## monoclinic CuS2Sc [C2/m]
r2SCAN meta-GGA results
electron effective mass: 1.00 electron masses